First-principles data

Au3Pt12V (space group P4/mmm, #123), neutral Pt vacancy (site 1 of 5), 32-atom host supercell, chemical potentials taken from the elemental phases / DFT-HSE06 (remark: doubtful: it includes the strain energy of another functional's geometry) / defect formation energy 1.41 eV
SbVO4 (space group I41md, #109), neutral O vacancy (next to 1 Sb and 2 V), 24-atom host supercell, chemical potentials taken from the elemental phases / DFT-r2SCAN / defect formation energy 4.02 eV
MnTlAsI6 (space group P312, #149), neutral Mn interstitial, 27-atom host supercell, chemical potentials taken from the elemental phases / DFT-r2SCAN / defect formation energy -0.62 eV
TiSi7C8 (space group Cm, #8), neutral C antisite on the Si site (site 5 of 7), 64-atom host supercell, chemical potentials taken from the elemental phases / optB88-vdW (remark: doubtful: it includes the strain energy of another functional's geometry) / defect formation energy 3.44 eV
Al3Co2 (space group I4/mmm, #139), neutral Al vacancy (next to 9 Al and 5 Co), 25-atom simulation cell, Al-rich chemical potentials / rMS-RPBEl (remark: doubtful: it includes the strain energy of another functional's geometry) / defect formation energy 1.99 eV
ZrMg2O4 (space group C2/m, #12), neutral Mg vacancy, 42-atom host supercell, chemical potentials taken from the elemental phases / WC (remark: doubtful: it includes the strain energy of another functional's geometry) / defect formation energy 8.68 eV
PtZrSi2 (space group P21/m, #11), neutral Si vacancy (8-fold site), 32-atom host supercell, chemical potentials taken from the elemental phases / DFT-PBEsol / defect formation energy 1.82 eV
Ga4PAs2Sb (space group Pm, #6), neutral Ga vacancy (next to 3 As and 1 Sb), 32-atom host supercell, chemical potentials taken from the elemental phases / optPBE-vdW (remark: doubtful: it includes the strain energy of another functional's geometry) / defect formation energy 1.49 eV